DFT results

Within transition-state theory on HSE06-D3(BJ)//r²SCAN+rVV10, the etch step (*Si)2Si(OH)2 + HF(g) → (*Si)SiF(OH)2 + *SiH (HF breaking the Si-Si back bond; once the site has reacted with 1 H2O) on Si(111) with a full layer of H, one on each top Si atom (surface area of 1.15 nm² per cell) (remark: r2SCAN+rVV10 missed its lab check on barriers) is found to have a log10 r (r in s⁻¹ per free site) from the gas phase at 1 Torr, 25 °C of -17.1, a log10 r (r in s⁻¹ per free site) from the gas phase at 1 Torr, 250 °C of -8.8, a log10 r (r in s⁻¹ per free site) from the gas phase at 1 Torr, 600 °C of -4.2, a log10(k/s⁻¹) from the adsorbed state at 25 °C of -14.6, a log10(k/s⁻¹) from the adsorbed state at 250 °C of -3.0 and a log10(k/s⁻¹) from the adsorbed state at 600 °C of 3.2. the reaction Mo(HF)(NH)F3* → Mo(NH)F3* + HF* on Mo/N-terminated β-Mo2N(001) was studied in RPBE//rev-vdW-DF2 (remark: this method puts whole depositions too far uphill), where its energy change of the surface reaction, each species adsorbed on its own equals 0.00 eV. Within optB88-vdW//rev-vdW-DF2, TaP (tantalum monophosphide) (I41md) (remark: not checked against measurements) is found to have a free energy of formation from the elements (solid Ta + black phosphorus) at 200 °C, harmonic approximation of -0.887 eV per atom, a free energy of formation from the elements (solid Ta + black phosphorus) at 300 °C, harmonic approximation of -0.878 eV per atom and a free energy of formation from the elements (solid Ta + black phosphorus) at 400 °C, harmonic approximation of -0.870 eV per atom. Within RPBE//rev-vdW-DF2, the Cl-loss step CH3Cl* → CH3* + Cl* on the ScSi(010) slab (Sc/Si-terminated, bulk cell edges c < a < b) (remark: not checked against measurements; the program warned about an electronic state) is found to have an energy change of the surface reaction, each species adsorbed on its own of -2.58 eV. Within HSE06, O_i near the a-Al2O3/a-InGaZnO4 interface (5.3 Å into the amorphous InGaZnO4 from interface 2, bonded to 1 Ga + 1 O + 1 Zn at charge +2, bonded to 1 Ga + 2 In at charge -2) (remark: one site in one model; this method missed its lab check) is found to have an isotropic hyperfine coupling constant A_iso of the 17O nucleus with the most spin density, charge state -1 of -50.3 MHz. OH adsorbed on hydroxylated monoclinic HfO2(001), with 7.6 bridging OH per nm² (non-dissociative adsorption, θ = 0.95 nm⁻²) was studied in ωB97M-V//r²SCAN+rVV10 (remark: not checked against measurements), where its electronic adsorption energy ΔE_ads, exothermic negative equals -1.21 eV. N_i in beta-trisilicon tetranitride (charge +2, spin 1/2, about Cs symmetry, nucleus: N with 3 Si at 1.67 to 1.74 Å, 2.57 Å from the atom with the most spin) was studied in HSE06, where its ¹⁴N principal hyperfine coupling constant (smallest in magnitude) equals 6.36 MHz, its nitrogen-14 hyperfine interaction tensor eigenvalue with the middle absolute value equals 6.54 MHz, its principal ¹⁴N hyperfine coupling constant of largest magnitude equals 19.2 MHz and its core polarisation term of the ¹⁴N isotropic HFCC equals -4.09 MHz. Ge solute atom at the [001] symmetric tilt Σ5 (210) grain boundary in face-centred cubic Cu (solute at the most compressed Cu site of the GB, 1 atom per 0.86 nm²) was studied in r2SCAN (remark: this method missed its lab check), where its segregation energy relative to a substitutional site in bulk Cu (negative = favorable segregation) equals 0.02 eV. sphalerite-type Zn0.67Mg0.33O with Be occupying 8.33% of the cation sublattice (fully relaxed, single Zn28Mg16Be4O48 SQS) was studied in r2SCAN (remark: not checked against measurements), where its energy difference from the wurtzite phase, E − E_wurtzite equals 22.3 meV per formula unit. Within PBEsol, pseudomorphic V on Os(0001) (remark: the same calculation in r2SCAN+rVV10 missed its lab check on wetting; the program warned about an electronic state) is found to have an E_b per atom at 1 ML vs. free atoms (positive = bound) of 6.01 eV. tricarbonyl(2,3-dimethylbutadiene)ruthenium adsorbed on Ru(0001), with a quarter layer of O in hcp hollows (2×2) (coverage 0.99 per nm², reacted: split into RuC8H10O2 (on Ru) and CO (on Ru), 1 Ru-C bond opened) was studied in rev-vdW-DF2 (remark: not checked against measurements; other products may be lower), where its reaction energy for chemisorption from the gas, with reaction at the surface (negative = exothermic) equals -3.31 eV. adsorbed Br2 on a fluorinated α-Al2O3 (0001) surface carrying 15.3 bridging F atoms per nm² (non-dissociative adsorption, θ = 0.73 nm⁻²) was studied in r²SCAN+rVV10, where its net Bader charge of the adsorbate equals 0.02 e and its change in vacuum level on adsorption equals 0.00 eV.